Computed values

DFT (PBEsol) predicts that Sr2LaNbO6 (space group No. 25) (under biaxial strain of -3% in the (001) plane) (remark: doubtful) has a harmonic mean of the directional hole effective masses of 2.787 m_0.

PBE+D3(BJ) predicts that ReMo3SSe7 (space group No. 156) has an average volume per atom of 19.2 Å³ per atom.

LDA (VWN) gives MoSTe (space group No. 160) ((0001) plane strained biaxially by +2.4%, remaining dimensions unchanged) a calculated band gap of 0.30 eV.

DFT (LDA) predicts that Cd2VAsO7 (space group C2/m) has a m_e* of 1.91 m_0.

rev-vdW-DF2 predicts that MgSnO2 (space group No. 25) has a calculated band gap of 1.44 eV.

DFT (PBEsol) gives MnPdCoNi5 (space group No. 25) an average volume per atom of 11.2 Å³ per atom.

DFT (PBE) gives InGaS3 (space group No. 148) a ΔH_f of -0.51 eV per atom.

GFN1-xTB (tight binding) predicts that Ag3IBr2 (space group No. 164) has a calculated smallest direct gap of 1.893 eV.

HSE06@PBE predicts that Sn2ZnO3 (space group P4mm) has a calculated band gap of 1.81 eV.

DFT (PBE) gives BaSrHf2O6 (space group No. 123) (under biaxial strain of -2% in the (001) plane) a half-trace of the in-plane stress tensor (compression negative) of -8.325 GPa.

DFT (PBEsol) gives TaNbO4 (space group No. 65) a D(E) averaged from about 0.2 eV below to about 0.2 eV above E_F of 0.481 states/eV per atom, a G_VRH of 102.1 GPa, a Young's modulus E in the Hill approximation of 270.9 GPa, a Poisson's ratio ν_H in the Hill approximation of 0.326, a v_L (polycrystal) of 7.032 km s⁻¹ and a polycrystalline shear wave velocity of 3.570 km s⁻¹.

LDA (VWN) gives MnFePtNi (space group No. 65) a magnetic moment per atom of 1.47 μ_B/atom.

PBE+U predicts that Ag6TiMn2F18 (space group No. 164) has a largest local spin magnetic moment μ_spin of 3.280 μB.

GFN1-xTB (tight binding) gives GeSi7C8 (space group No. 156) (under uniaxial strain of +1.5% in the [0001] direction) a calculated smallest direct gap of 3.179 eV.

r2SCAN+D3(BJ) gives Sn2SSe3 (space group P-3m1) (+1% biaxial strain in the (0001) plane, other dimensions held) an average nearest-neighbor distance ⟨d_NN⟩ of 2.681 Å, a shortest S–neighbor distance in the first coordination shell of 2.621 Å and a longest S–X distance (X = first-shell neighbor) of 2.621 Å.

PET-OMat-S (machine-learned potential) predicts that InGaNSb (space group P3m1) (+0.5% biaxial strain in the (0001) plane) has an average volume per atom of 22.6 Å³ per atom.